A (110) film of Fe4Ir (about 9 Å thick ({310} on the underlying cubic axes), with Ru for the outermost Fe) was studied in DFT-r2SCAN, where its density of states within about 0.2 eV of the Fermi level equals 0.693 states/eV per atom, its spin polarisation near the Fermi level equals -0.25 % and its largest spin moment on one atom equals 3.240 μB.
Within DFT-PBEsol, a (110) slab of AuAg4Zn4 in I4/mmm, no. 139 (t_film = 6.2 Å) is found to have a density of states within about 0.2 eV of the Fermi level of 0.356 states/eV per atom.
A (001) slab of VW2Si6 in C222, no. 21 (t_film = 12.9 Å) was studied in r²SCAN+SOC, where its density of states within about 0.2 eV of the Fermi level equals 0.411 states/eV per atom.
A sheet of Nb2AgF12 in P-1, no. 2 (2L) was studied in HSE06+D3(BJ), where its density of states within about 0.2 eV of the Fermi level equals 0.374 states/eV per atom.
LaRhCuZn in R3m was studied in DFT-PBEsol, where its density of states within about 0.2 eV of the Fermi level equals 0.498 states/eV per atom, its mean Fermi velocity equals 4.221 10⁵ m/s, its shear modulus (Hill average) equals 29.57 GPa, its Young's modulus (Hill average) equals 79.45 GPa, its elastic constant C11 equals 135.9 GPa and its elastic constant C12 equals 64.57 GPa.
Within HISS+SOC, a (100) slab of BaZn2AlGe in I4mm, no. 107 (t_film = 13.3 Å) is found to have a density of states within about 0.2 eV of the Fermi level of 0.301 states/eV per atom.
Within DFT-r2SCAN, MgNb2Ir3 in P4/mmm, no. 123 is found to have a density of states within about 0.2 eV of the Fermi level of 0.768 states/eV per atom.
Within DFT-PBEsol, a (001) film of MgIn8 (film thickness ~10 Å) (remark: doubtful) is found to have a density of states within about 0.2 eV of the Fermi level of 0.388 states/eV per atom.
Within SG4, the (010) surface of TaNiGe in Pnma (3.7 Å film) is found to have a density of states within about 0.2 eV of the Fermi level of 0.973 states/eV per atom.
Within DFT-PBEsol, a (110) film of Cu4Al (slab thickness ca. 12 Å, Miller indices {210} referred to the underlying cubic lattice) is found to have a density of states within about 0.2 eV of the Fermi level of 0.320 states/eV per atom.
Within DFT-PBEsol, a (010) slab of NbMoAl6 in C2/m, no. 12 (t_film = 3.9 Å) is found to have a density of states within about 0.2 eV of the Fermi level of 0.923 states/eV per atom and a largest spin moment on one atom of 0.000 μB.
A (100) slab of SrInP in P4/nmm, no. 129 (t_film = 10.7 Å) was studied in DFT-PBEsol, where its density of states within about 0.2 eV of the Fermi level equals 0.402 states/eV per atom.